Computed values

compound & system & theory & remark & result \\
\hline
bare Ru(0001) surface & reaction RuCp2 → C10H9Ru* + H* (by C-H scission; RuCp2 = bis(cyclopentadienyl)ruthenium) at a full inhibitor layer of ethanol (bound by EtOH → C2H5O* + ½ H2; 5.7 per nm²), 1.57 nm² cell & r²SCAN+rVV10 & an unconfirmed saddle; the inhibitors move aside, over an unknown barrier & reacting C-H distance at the transition state 1.53 Å; reacting H-Ru distance at the transition state 1.66 Å; reacting C-Ru distance at the transition state 2.06 Å \\
bare W(110) surface & reaction Mo(PhEt)2 → C16H19Mo* + H* (by C-H scission; Mo(PhEt)2 = bis(ethylbenzene)molybdenum) at a full inhibitor layer of butanal (bound by butanal → C4H7O* + ½ H2; 4.0 per nm²), less one molecule per cell,, 1.48 nm² cell & r²SCAN+rVV10 & - & reacting C-H distance at the transition state 1.50 Å; reacting H-W distance at the transition state 3.03 Å; reacting C-W distance at the transition state 2.46 Å \\